| compound | space group | functional | remark | surface energy per unit area [J/m^2] |
|---|---|---|---|---|
| (110)-oriented Al3O7V surface | C2 | r²SCAN | may be polar | 1.36 |